Simulation summary

At the transition-state theory on rev-vdW-DF2//r2SCAN+rVV10 level, the etch step (*O)3SiCl + HCl(g) → (*O)2SiCl2 + *OH (HCl breaking the Si-O back bond) on α-cristobalite SiO2(101) with 4.9 Cl per nm² (1.63 nm² cell) (remark: r2SCAN+rVV10 missed its lab check on barriers) shows a log10 of the rate of crossing the barrier in s⁻¹ (from the gas at 1 Torr, per free site, 25 °C) of -22.3, a log10 of the rate of crossing the barrier in s⁻¹ (from the gas at 1 Torr, per free site, 250 °C) of -11.9, a log10 of the rate of crossing the barrier in s⁻¹ (from the gas at 1 Torr, per free site, 600 °C) of -6.2, a log10 of the rate constant of crossing the barrier in s⁻¹ (from the adsorbed state, 25 °C) of -15.7 and a log10 of the rate constant of crossing the barrier in s⁻¹ (from the adsorbed state, 250 °C) of -4.3.
According to DFT (r2SCAN), an O atom (bonded to 4 In; to 4 In and 1 Ga without the defect; 3.20 Å from the defect) at an O vacancy (charge +2; the missing O was bonded to 1 In and 2 Ga; nearest metals Ga at 2.6 Å, In at 2.7 Å, In at 2.9 Å, Ga at 2.9 Å and Ga at 3.5 Å) in amorphous In-Ga oxide (In:Ga = 2:1) (remark: such values missed their lab check; a learned potential made the glass; includes a lasting rearrangement of the glass) has a quadrupole coupling C_Q of ¹⁷O of 1.64 MHz and a field-gradient asymmetry η of 0.74.
According to CCSD(T)//ωB97X-D3(BJ), gaseous MgCp(vinyl) (name: (cyclopentadienyl)(vinyl)magnesium) (remark: not checked against measurements) has a vertical ionization energy of 8.90 eV and an adiabatic ionization energy of 8.28 eV.
At the RPBE//rev-vdW-DF2 level, the bond-breaking step HCOOH* → HCO* + OH* on Ir(211) with a pre-adsorbed (EtCp) layer of 1.6 nm⁻² (1.82 nm² cell) shows an activation barrier from the adsorbed reactant of 0.87 eV and a reverse activation barrier from the separately adsorbed products of 1.64 eV.
At the PBEsol on r2SCAN geometries level, Ga migration by the vacancy mechanism in Mo3Si (Pm-3n) (on Mo's site, paired with a vacancy of Mo) (remark: the same calculation in r2SCAN missed its lab check; an upper bound) shows an activation energy of diffusion at a fixed vacancy concentration of 1.76 eV.
According to DFT-LDA, Bi/K co-doped perovskite CaTiO3 (1 Bi_Ca + 1 K_Ca per 8 f.u.) (lowest arrangement found, stress-free, space group Pm, pseudocubic axes a ≤ b ≤ c) (remark: the same calculation in PBEsol on the r2SCAN+rVV10 structure missed its lab check; functionals give different space groups) has an optical permittivity along a of 6.29, an optical permittivity along b of 6.05 and an optical permittivity along c of 5.84.
At the PBEsol on r2SCAN+rVV10 geometries level, a shorted metal-ferroelectric-metal structure of Pca2_1 ZrO2(111) with Ru(0001) as top and bottom electrodes (6 cation planes thick, hcp Ru strained to fit the film, abrupt single-domain model, polarization counted from cubic fluorite, with 1/2 F added for each outermost cation at its top interface) (remark: not checked against measurements; rough, as the potential in the film isn't linear; such voltages were far off in lab checks, mostly with the wrong sign) shows a built-in voltage (top electron barrier minus bottom, at zero displacement field) of -0.01 V.
According to PBEsol on HSE06 geometries, a complex of Hf replacing Zr and Ti replacing Zr (HfZr–TiZr) in m-ZrO2 (charge -1, spin 1/2, about C1 symmetry) has a net spin on all the Hf atoms of 0.00 electrons, a net spin on all the O atoms of 0.11 electrons, a net spin on all the Ti atoms of 0.79 electrons and a net spin on all the Zr atoms of 0.10 electrons.
At the ωB97M-V/SMD//B3LYP-D4 level, HF-induced Si–Si bond breaking in the water-solvated silicon model cluster SiH3-SiH3 (6 further explicit waters, etchant at 1 mol/L, associative path) (remark: this method missed its lab check; the change with temperature is unreliable) shows a Gibbs energy barrier at 80 °C (largest rise from the reactants or any minimum reached first) of 101.7 kJ/mol and a log10 of the Eyring rate per bond in s⁻¹ (80 °C, 1 mol/L of etchant) of -2.2.
At the RPBE//rev-vdW-DF2 level, the reaction Si2H6* → 2 SiH3* on Ni/Si-terminated NiSi(111) precovered with 0.6 iPr-dad per nm² (1.54 nm² cell, iPr-dad: 1,4-diisopropyl-1,4-diazabutadiene) (remark: the clean surface's value is doubtful; the clean surface's cell may differ in width) shows an energy of the transition state less that on the clean surface, both relative to the gas of 0.02 eV.
According to r2SCAN with semicore states, an O atom (bonded to 3 Ga at 1.85 to 1.97 Å) (the higher in coupling of 2 such) in amorphous Ga-Zn oxide (Ga:Zn = 2:1) (defect-free, quenched sample 3) (remark: such values missed their lab check; a learned potential made the glass) has a quadrupole coupling C_Q of ¹⁷O of 5.36 MHz.
At the ωB97X-D3(BJ) level, the vapor-phase conversion of Rh(CH2CHCH2)(CO)2 into RhH(CH2CHCH2)(SiH3)(CO)2 via SiH4 oxidative addition shows a Si-H distance (broken bond, in the product) of 2.33 Å, a Si-H Mayer bond order (broken bond, in the product) of 0.12, a Rh-Si distance (new bond in the product) of 2.34 Å, a Rh-Si Mayer bond order (new bond in the product) of 0.83, a Rh-H distance (new bond in the product) of 1.58 Å and a Rh-H Mayer bond order (new bond in the product) of 0.77.
According to DD-PBE0 on HSE06 geometries, Si replacing Al (SiAl) in theta-Al2O3 (charge 0, spin 1/2, on the Al site with 4 O at a mean 1.77 Å, about C1 symmetry, nucleus: O with 1 Si at 1.75 Å and 3 Al at 1.99 to 2.07 Å, 1.75 Å from the atom with the most spin) (remark: this charge is never the stable one) has an isotropic ¹⁷O hyperfine coupling a of -114 MHz, an axial ¹⁷O hyperfine coupling b (A∥ = a + 2b) of -9.82 MHz, a quadrupole coupling eQVzz/h of ¹⁷O of -2.98 MHz and a net spin on the atom (in its Voronoi cell) of 0.078 electrons.
According to DFT (r2SCAN), an ordered alloy formed by replacing 1 out of every 16 Si atoms with Se in Si (#227) (neutral Si15Se cell of symmetry R3m, in tension along [111], other stresses relaxed) (remark: the cell distorts with no load, and only one orientation of that was followed; a metastable form, as the cell has a lower one with no load) has a transverse strain (along [1-10], at 1% tensile strain) of -0.2 %, a transverse strain (along [1-10], at 2.5% tensile strain) of -0.5 %, a transverse strain (along [1-10], at 5% tensile strain) of -0.9 %, a transverse strain (along [1-10], at 7.5% tensile strain) of -1.3 %, a transverse strain (along [1-10], at 10% tensile strain) of -1.6 % and a transverse strain (along [1-10], at 12.5% tensile strain) of -1.8 %.
At the PBE0-D3(BJ)/SMD//B3LYP-D4 level, F⁻-assisted Si–Ge bond oxidation by H2O2 in water for the Si(OH)3-GeH3 cluster model of SiGe (3 further explicit waters, etchant at 1 mol/L, its parts already together, an alternative to the lowest path found, multistep oxidation) (remark: this method missed its lab check; ωB97M-V's barriers for Ge and SiGe are far above those from measured etch rates) shows a Gibbs energy barrier at 25 °C (largest rise from the reactants or any minimum reached first) of 62.5 kJ/mol.
According to ωB97M-V/SMD//B3LYP-D4, the fourth intermediate in the aqueous cleavage of the Si-N bond of SiF3-NHSiH3 (a cluster model of silicon nitride) by F⁻ (6 further explicit waters, etchant at 1 mol/L, associative path; at this point: adduct) has a Si-N Wiberg bond order (bond to the leaving group) of 0.40, an intrinsic atomic orbital charge on the central Si of 1.96 e, an intrinsic atomic orbital charge on the leaving N of -0.93 e and a Si-O Wiberg bond order (new bond) of 0.57.